According to DFT (r2SCAN), tetragonal Ti4ON [I4_1md, no. 109] has a magnetization M of 0.0 μB per atom.
According to DFT (r2SCAN), hexagonal Ge6B7As6N7 [P-6, no. 174] has a magnetization M of 0.0 μB per atom.
According to DFT (r2SCAN), Pt19Ag6Au5B4 [Pm] has a magnetization M of 0.0 μB per atom.
At the DFT (r2SCAN) level, TiPt2Zn [I4/mmm] shows a magnetization M of 0.0 μB per atom.
At the DFT (r2SCAN) level, CsSb4O6Cl [P6/mmm] shows a magnetization M of 0.0 μB per atom.
According to r2SCAN+U, triclinic CaCdMn11Al7Si11O44(AsO4) [P1, no. 1] (remark: the magnetic order is undecided) has a magnetization M of 0.1 μB per atom.
At the r2SCAN+rVV10 level, IrTl [P4/mmm] shows a magnetization M of 0.0 μB per atom.
According to DFT (r2SCAN), tetragonal Fe4Co5Ge2 [P-4m2, no. 115] has a magnetization M of 1.7 μB per atom.